Calculated properties

formula, system, theory, remark, Arrhenius activation energy of molecular desorption (250 °C) [eV], log10 of the rate constant of molecular desorption in s⁻¹ (150 °C), log10 of the rate constant of molecular desorption in s⁻¹ (250 °C), log10 of the rate constant of molecular desorption in s⁻¹ (350 °C)
amorphous HfO2 with 6.7 OH/nm², "HfCl4 adsorbed on a full inhibitor layer of phenylphosphonic acid (bound by PhPO3H2 + OH* → PC6H5O3* + H* + H2O; 3.3 per nm²), less one molecule per cell,, simulation cell cross-section 1.19 nm²", transition-state theory on rev-vdW-DF2//r2SCAN+rVV10, not checked against measurements; one patch of a glass that a learned potential made; with estimated vibrations, 1.24, 3.0, 5.8, 7.7